Calculations on the etch step (*N)2Si(OH)2 + H2O(g) + H2O(g) → (*N)Si(OH)3 + *NH + H2O(g) (H2O breaking the Si-N back bond, with a second H2O as the proton's relay; once the site has reacted with 1 H2O) on β-Si3N4(10-10) with 4.5 NH2 and 4.5 NH per nm² (1.32 nm² cell) with HSE06-D3(BJ)//r2SCAN+rVV10 (remark: r2SCAN+rVV10 missed its lab check on barriers) yield an Ea (from the adsorbed state) of 2.75 eV, a transition-state energy relative to the separated reactants of 1.38 eV and a reverse activation energy relative to the adsorbed products of 2.07 eV. Calculations on the etch step (*O)3SiH + HF(g) + H2O(g) → (*O)2SiHF + *OH + H2O(g) (HF breaking the Si-O back bond, with H2O as the proton's relay) on α-cristobalite SiO₂(101) surface with 4.9 Si-H groups per nm² (1.63 nm² surface cell) with HSE06-D3(BJ)//r2SCAN+rVV10 with a ωB97M-V cluster correction (remark: r2SCAN+rVV10 missed its lab check on barriers) yield an Ea (from the adsorbed state) of 0.96 eV, a transition-state energy relative to the separated reactants of 0.21 eV and a reverse activation energy relative to the adsorbed products of 0.60 eV.